## orthorhombic Cu2SiS3 (#44)
r2SCAN+rVV10 results
remark: doubtful
harmonic average of the effective mass of holes over crystal directions: 1.179 m₀

## 1T-VSe2, +2% uniaxial strain along [0001]
LDA (VWN) results
total magnetic moment per atom: 0.2 μ_B/atom

## B20 RhSi (#198)
PBEsol results
longitudinal sound speed in the polycrystalline material: 6.637 km/s
transverse elastic wave velocity in the polycrystal: 3.352 km/s
Debye temperature from elastic constants: 478.9 K

## rhombohedral Ta2NbMoC3 (#160)
vdW-DF-cx results
atomic volume: 12 A^3/atom